DFT results

DFT-r2SCAN run on baddeleyite-type hafnium oxide, substitutional As on the O site, O site with Hf coordination number 3 and average bond distance 2.08 Å, supercell moment 0 μB for charge +7, 1 μB for charge +6 (remark: it has rearranged away from the named sites; one charge is never the lowest (negative U); an unsure charge correction; the carrier changes its orbital on the way; such barriers missed their lab check, and real ones can be far lower) finished: electron capture barrier from Marcus theory (initial charge state +7) = 0.21 eV
HISS run on silicon, vacancy–Li complex (V_Si–Li_i), spin state with total moment 3 μB for defect charge 0 and 2 μB for defect charge -1 (remark: the spin is unsure; such barriers missed their lab check, and real ones can be far lower) finished: electron capture barrier from Marcus theory (initial charge state 0) = 0.11 eV, Marcus activation energy for hole capture by the defect in charge state -1 = 0.58 eV